Calculated properties

Task: estimate the rev-vdW-DF2 result for the band of the antisymmetric Si-Cl stretch of Cl bonded to Si (one mode per cell) at the reacting site after the step SiH2Cl2(g) → SiHCl2* + H* (at two bonded surface atoms (bare Ge and bare Ge)) on Si(110) with adsorbed H covering the rest of the surface (cell area 1.3 nm²) (remark: the product may have lower forms).
Answer: average length of the stretching bonds 2.074 Å